DFT results

amorphous SiO2 with 4.1 OH per nm², Mo(CO)6 adsorbed on a full inhibitor layer of trimethoxy(phenyl)silane (bound by SiPh(OMe)3 + H* → SiC8H11O2* + CH4O; 2.1 per nm²), less one molecule per cell,, 1.45 nm² cell, gas at 10 Pa
functional: transition-state theory on r2SCAN+rVV10
remark: not checked against measurements; one patch of a glass that a learned potential made; the reference layer relaxed to a lower form; the slab has a lower form; with estimated vibrations
log10 of the equilibrium fractional coverage by the intact molecule, ignoring reactions (250 °C): -6.3